Formula & Space group & Theory & Remark & Formation energy [eV atom⁻¹] \\
\hline
SnGeTe3 & P-31m, #162 & DFT-LDA & - & -0.12 \\
TaAlPb2O6 & Fm-3m, #225 & DFT (PBEsol) & - & -2.32 \\
Ni3CoAgNb & R3m, #160 & DFT (PBEsol) & - & -0.13 \\
ordered In2Si1.5Ge0.5O7 & P1, #1 & DFT (PBEsol) & doubtful: the cell isn't fully relaxed & -2.15 \\